First-principles data

## zinc-blende lithium chloride, Pb replacing Li, 1 of 27 replaced
MACE-MPA-0 (machine-learned potential) results
substitutional energy: 2.89 eV

## Rb2NaTiF6 (Fm-3m), O substituting for F, 1 in 24
r²SCAN+D3(BJ) results
remark: doubtful: the cells may differ in a second way, such as a distortion that only some of them made, so their differences needn't come from the stated change
substitutional energy: -0.72 eV